Q: What does HSE06 on r2SCAN geometries give for an O atom (bonded to 2 Ga and 1 Zn; 3.76 Å from the defect) at an O vacancy holding one H (charge +1; as H on metal; the missing O was bonded to 2 Ga and 1 Zn; nearest metals Ga at 1.6 Å, Zn at 2.3 Å, Ga at 2.8 Å, Ga at 2.8 Å and Ga at 3.2 Å) in amorphous Ga-Zn oxide (Ga:Zn = 5:1) (remark: such values missed their lab check; a learned potential made the glass)?
A: The nuclear quadrupole coupling constant C_Q of ¹⁷O is 4.84 MHz.